First-principles data

Calculations on SrCu$_{2}$S$_{2}$ (I4/mmm) with optPBE-vdW yield an electron band mass of 0.19 m₀.